Simulation summary

## HfO2:Al,Ta (3.12 and 3.12 cat%, respectively) in the monoclinic P21/c phase, stress-free, one quasi-random Hf30AlTaO64 cell
r2SCAN+rVV10 results
unit-cell angle β: 99.1 deg
unit-cell volume per cation site: 34.02 Å^3